First-principles data

| formula | symmetry | case | theory | remark | energy of the overall reaction per atom removed [eV] |
|---|---|---|---|---|---|
| (10-14) surface of CoCl₂ with one extra CoCl₂ unit | - | reaction Co* + 2 Cl* + HCOOH(g) → CoCl(HCOO)(g) + HCl(g) at the added Co atom (originally bonded to 4 Cl), 1.49 nm² supercell | r2SCAN+rVV10 | this method missed its lab check on which materials etch | 1.63 |
| bulk crystalline Y₂O₃ | Ia-3 | etch reaction 1/2 Y2O3(s) + 3 HCl(g) + en(g) → YCl3(en)(g) + 1.5 H2O(g) (en = ethylenediamine) | ωB97M-V//r2SCAN+rVV10 | only r2SCAN+rVV10 has a lab check's verdict | -1.15 |
| bulk crystalline HfF₄ | C2/c | etch reaction HfF4(s) + Hdmae(g) → HfF3(dmae)(g) + HF(g) (dmae = 2-dimethylaminoethoxide) | ωB97M-V//r2SCAN+rVV10 | only r2SCAN+rVV10 has a lab check's verdict | 2.39 |
| GaF3(01-12) with one added GaF3 unit | - | reaction Ga* + 3 F* + SiI4(g) → GaF2I(g) + SiFI3(g) at the added Ga atom (originally bonded to 6 F), 2.01 nm² cell | ωB97M-V//r2SCAN+rVV10 | r2SCAN+rVV10 missed its lab check on which materials etch | 1.58 |
| clean bixbyite Sc₂O₃(111) | - | reaction Sc* + 3 CH3COOH(g) → Sc vacancy holding 3 H + Sc(CH3COO)3(g) at a top Sc atom (originally bonded to 5 O), 1.67 nm² supercell | r2SCAN+rVV10 | this method missed its lab check on which materials etch | -0.81 |
| beta-PbF₂ (111) | - | reaction Pb* + 2 F* + CO(g) → Pb vacancy + PbF2(CO)(g) at a top Pb atom (originally bonded to 7 F), 1.35 nm² supercell | RPBE//r2SCAN+rVV10 | not checked against measurements; the vacancy's form may be peculiar to r2SCAN+rVV10 | 2.88 |
| HfF4(100) with one added HfF4 unit | - | reaction Hf* + 4 F* + 2 SiH4(g) → HfH2F2(g) + 2 SiH3F(g) at the added Hf atom (originally bonded to 6 F), 1.52 nm² cell | rev-vdW-DF2//r2SCAN+rVV10 | r2SCAN+rVV10 missed its lab check on which materials etch | 3.56 |
| δ-ZnCl2(100) | - | reaction Zn* + 2 Cl* + 2 H(Me2amd)(g) → Zn vacancy + Zn(Me2amd)2(g) + 2 HCl(g) (Me2amd = N,N'-dimethylacetamidinate) at a top Zn atom (originally bonded to 4 Cl), 1.82 nm² cell | ωB97M-V//r2SCAN+rVV10 | r2SCAN+rVV10 missed its lab check on which materials etch | 3.85 |
| surface-fluorinated monoclinic ZrO₂(-111) (F coverage: 18.0 atoms/nm²) | - | reaction Zr* + 4 F* + 4 Hhfac(g) → Zr vacancy + Zr(hfac)4(g) + 4 HF(g) at a top Zr atom (originally bonded to 6 F; already out on the surface, 6.4 Å from its lattice site), for a reconstructed variant of the surface, lateral cell area 1.33 nm² | r2SCAN+rVV10 | this method missed its lab check on which materials etch; the last uptake includes an O atom's return to its site; the surface has many rebuilt forms, and lower ones may exist; the surface is metastable, as it has a lower form | 1.92 |
| (100) surface of β-ZrF₄ with one ZrF₄ unit added | - | reaction Zr* + 4 F* + N2H4(g) → ZrF4(N2H4)(g) at the added Zr atom (originally bonded to 6 F), 1.54 nm² supercell | ωB97M-V//r2SCAN+rVV10 | not checked against measurements | 0.96 |
| fluorinated rutile SnO2(110), with 9.3 F per nm² | - | reaction Sn* + 4 F* + iPrOH(g) → Sn vacancy + SnF3(OiPr)(g) + HF(g) at a top Sn atom (originally bonded to 5 O and 1 F), 1.29 nm² cell | rev-vdW-DF2//r2SCAN+rVV10 | r2SCAN+rVV10 missed its lab check on which materials etch; sensitive to the slab's thickness | 4.78 |
| SnF₄(001) surface | - | reaction Sn* + 4 F* + 4 Si(CH3)3(OCH3)(g) → Sn vacancy + Sn(OCH3)4(g) + 4 SiF(CH3)3(g) at a top Sn atom (originally bonded to 6 F), 1.65 nm² supercell | rev-vdW-DF2//r2SCAN+rVV10 | r2SCAN+rVV10 missed its lab check on which materials etch | 2.37 |
| LaCl₃(10-10) surface | - | reaction La* + 3 Cl* + 2 HI(g) → La vacancy + LaClI2(g) + 2 HCl(g) at a top La atom (originally bonded to 8 Cl), 1.96 nm² supercell | ωB97M-V//r2SCAN+rVV10 | r2SCAN+rVV10 missed its lab check on which materials etch | 5.51 |
| HfOF₂ (amorphous) | - | reaction Hf* + 4 F* + 2 Hacac(g) → Hf vacancy + HfF2(acac)2(g) + 2 HF(g) at a top Hf atom (originally bonded to 6 F), 1.39 nm² supercell | r2SCAN+rVV10 | this method missed its lab check on which materials etch; one site of one small amorphous model | 2.37 |
| LaF₃(0001) surface | - | reaction La* + 3 F* + Htfac(g) → La vacancy + LaF2(tfac)(g) + HF(g) (tfac = trifluoroacetylacetonate) at a top La atom (originally bonded to 9 F), 1.33 nm² supercell | ωB97M-V//r2SCAN+rVV10 | r2SCAN+rVV10 missed its lab check on which materials etch | 5.95 |
| Fe bulk | Im-3m | etch reaction Fe(s) + 2 HCl(g) + 2 CO(g) → FeCl2(CO)2(g) + H2(g) | r2SCAN+rVV10 | not checked against measurements | -1.25 |
| bulk crystalline CuCl | F-43m | etch reaction CuCl(s) + CH3OH(g) → Cu(OCH3)(g) + HCl(g) | HSE06-D3(BJ)//r2SCAN+rVV10 | only r2SCAN+rVV10 has a lab check's verdict | 4.03 |
| ScF₃(100) surface at a six-coordinate site | - | reaction Sc* + 3 F* + 2 CO(g) → Sc vacancy + ScF3(CO)2(g) at a top Sc atom (originally bonded to 6 F), 1.62 nm² supercell | RPBE//r2SCAN+rVV10 | not checked against measurements; includes a rearrangement of the surface; the vacancy's form may be peculiar to r2SCAN+rVV10 | 3.46 |
| CoF₂(110) surface | - | reaction Co* + 2 F* + 2 SiCl4(g) → Co vacancy + CoCl2(g) + 2 SiFCl3(g) at a top Co atom (originally bonded to 5 F), 1.25 nm² supercell | r2SCAN+rVV10 | this method missed its lab check on which materials etch | 2.35 |
| α-AlF3(01-12) at its fivefold site | - | reaction Al* + 3 F* + 2 Htfac(g) → Al vacancy + AlF(tfac)2(g) + 2 HF(g) (tfac = trifluoroacetylacetonate) at a top Al atom (originally bonded to 5 F), 1.92 nm² cell | HSE06-D3(BJ)//r2SCAN+rVV10 | r2SCAN+rVV10 missed its lab check on which materials etch | 4.17 |
| BaF₂(111) surface | - | reaction Ba* + 2 F* + HCl(g) → Ba vacancy + BaFCl(g) + HF(g) at a top Ba atom (originally bonded to 7 F), 1.48 nm² supercell | HSE06-D3(BJ)//r2SCAN+rVV10 | r2SCAN+rVV10 missed its lab check on which materials etch | 5.52 |
| chlorinated (-111) facet of m-HfO₂ carrying 9.2 Cl per square nanometre | - | reaction Hf* + 4 Cl* + 4 iPrOH(g) → Hf vacancy + Hf(OiPr)4(g) + 4 HCl(g) at a top Hf atom (originally bonded to 4 O and 3 Cl), 1.31 nm² supercell | RPBE//r2SCAN+rVV10 | r2SCAN+rVV10 missed its lab check on which materials etch; includes the strain of a crowded layer; may include a rearrangement of the surface | -1.12 |
| fluorinated bixbyite In₂O₃(111), F areal density 3.4 × 10¹⁴ cm⁻² | - | reaction In* + 3 F* + 3 SiI4(g) → In vacancy + InI3(g) + 3 SiFI3(g) at a top In atom (originally bonded to 3 O and 3 F), 1.78 nm² supercell | ωB97M-V//r2SCAN+rVV10 | r2SCAN+rVV10 missed its lab check on which materials etch | 2.03 |
| Ni bulk | Fm-3m | etch reaction Ni(s) + 2 HCOOH(g) → Ni(HCOO)2(g) + H2(g) | r2SCAN+rVV10 | another spin state is close in energy | 1.43 |
| bulk crystalline MnCl₂ | R-3m | etch reaction MnCl2(s) + dmpe(g) → MnCl2(dmpe)(g) (dmpe = 1,2-bis(dimethylphosphino)ethane) | r2SCAN+rVV10 | - | 0.38 |
| bare beta-Ga₂O₃(010) | - | reaction Ga* + 3 HCl(g) + en(g) → Ga vacancy holding 3 H + GaCl3(en)(g) (en = ethylenediamine) at a top Ga atom (originally bonded to 3 O), 1.37 nm² supercell | ωB97M-V//r2SCAN+rVV10 | not checked against measurements; the surface is metastable, as it has a lower form | -5.53 |
| fluorinated anatase TiO₂(101), with 10.3 F per nm² | - | reaction Ti* + 4 F* + SiH4(g) → Ti vacancy + TiHF3(g) + SiH3F(g) at a top Ti atom (originally bonded to 4 O and 2 F), 1.16 nm² supercell | RPBE//r2SCAN+rVV10 | r2SCAN+rVV10 missed its lab check on which materials etch | 2.11 |
| bulk crystalline CdF₂ | Fm-3m | etch reaction CdF2(s) + HBr(g) → CdFBr(g) + HF(g) | RPBE//r2SCAN+rVV10 | only r2SCAN+rVV10 has a lab check's verdict | 0.49 |
| LiF(100) surface | - | reaction Li* + F* + THF(g) → Li vacancy + LiF(THF)(g) at a top Li atom (originally bonded to 5 F), 1.18 nm² supercell | r2SCAN+rVV10 | not checked against measurements | 3.29 |
| CaF₂(111) surface | - | reaction Ca* + 2 F* + Zn(C2H5)2(g) → Ca vacancy + CaF(C2H5)(g) + ZnF(C2H5)(g) at a top Ca atom (originally bonded to 7 F), 1.52 nm² supercell | HSE06-D3(BJ)//r2SCAN+rVV10 | r2SCAN+rVV10 missed its lab check on which materials etch | 8.06 |
| MgF₂(110) surface | - | reaction Mg* + 2 F* + 2 H2O(g) → Mg vacancy + Mg(OH)2(g) + 2 HF(g) at a top Mg atom (originally bonded to 5 F), 1.58 nm² supercell | ωB97M-V//r2SCAN+rVV10 | r2SCAN+rVV10 missed its lab check on which materials etch | 7.27 |
| clean NiO(100) slab | - | reaction Ni* + 2 HCl(g) + 2 CO(g) → Ni vacancy holding 2 H + NiCl2(CO)2(g) at a top Ni atom (originally bonded to 5 O), 1.38 nm² supercell | ωB97M-V//r2SCAN+rVV10 | not checked against measurements | -0.27 |